DFT results

With r2SCAN meta-GGA, we obtain for Ir9HgSn8Bi2 [P-3m1, trigonal] a density of 12.84 g/cm³, a cohesive energy of 4.93 eV/atom and a states at Fermi level of 0.371 per eV per atom.
Calculations on Ti2BC [Cmcm, orthorhombic] with DFT-LDA yield a density of 4.89 g/cm³, an energy above competing phases of 46 meV/atom and a states at Fermi level of 0.38 per eV per atom.
With r2SCAN meta-GGA, we obtain for Cd2TeS [R3m, rhombohedral] a density of 5.30 g/cm³, an energy above competing phases of 54 meV/atom and a cohesive energy of 2.48 eV/atom.
With r2SCAN+rVV10, we obtain for AlSi7C7N [Pmn21, orthorhombic] a density of 3.23 g/cm³, an energy above competing phases of 19 meV/atom and a cohesive energy of 6.49 eV/atom.
With GGA-PBEsol, we obtain for Ca12Si3O16(OH)4 [P-421c, tetragonal] a density of 3.18 g/cm³.
Calculations on LiCuHgHfO4 [P2/c] with r2SCAN meta-GGA yield a density of 8.03 g/cm³, an energy above competing phases of 73 meV/atom and a cohesive energy of 4.97 eV/atom.
Calculations on LiAlSn2F12 [P-1, triclinic] with r2SCAN meta-GGA yield a density of 4.19 g/cm³, an energy above competing phases of 2 meV/atom and a cohesive energy of 4.43 eV/atom.
With r2SCAN meta-GGA, we obtain for Mn4SiB4 [Immm, orthorhombic] a density of 5.90 g/cm³, an energy above competing phases of 55 meV/atom, a cohesive energy of 5.07 eV/atom and a states at Fermi level of 0.29 per eV per atom.
Calculations on Sr4NiOsO8 [Cmmm] with r2SCAN meta-GGA yield a density of 6.34 g/cm³, an energy above competing phases of -2 meV/atom, a cohesive energy of 5.40 eV/atom and a states at Fermi level of 0.14 per eV per atom.
With r2SCAN+rVV10, we obtain for MgAl2Te2S2 [C2, monoclinic] a density of 3.51 g/cm³, an energy above competing phases of 47 meV/atom and a cohesive energy of 3.93 eV/atom.
Calculations on SrAl2Te2SeS [R3m, rhombohedral] with r2SCAN meta-GGA yield a density of 3.84 g/cm³, an energy above competing phases of 92 meV/atom and a cohesive energy of 3.92 eV/atom.
Calculations on EuMg11Si12O36 [Pmm2] with r2SCAN meta-GGA yield a density of 4.41 g/cm³, an energy above competing phases of 291 meV/atom and a cohesive energy of 5.78 eV/atom.
With r2SCAN+rVV10, we obtain for CuGa5S8 [P-42m, tetragonal] a density of 3.92 g/cm³, an energy above competing phases of 5 meV/atom and a cohesive energy of 3.92 eV/atom.
Calculations on LaPt3Ga4 [P4/mmm, tetragonal] with r2SCAN meta-GGA yield a density of 11.00 g/cm³, an energy above competing phases of 24 meV/atom, a cohesive energy of 4.92 eV/atom and a states at Fermi level of 0.48 per eV per atom.
Calculations on ThZrO4 [Fd-3m, cubic] with r2SCAN meta-GGA yield a density of 8.36 g/cm³, an energy above competing phases of 120 meV/atom and a cohesive energy of 7.66 eV/atom.
With r2SCAN+rVV10, we obtain for Rb2HfSI4 [P4/mmm, tetragonal] a density of 4.54 g/cm³, an energy above competing phases of 53 meV/atom and a cohesive energy of 3.65 eV/atom.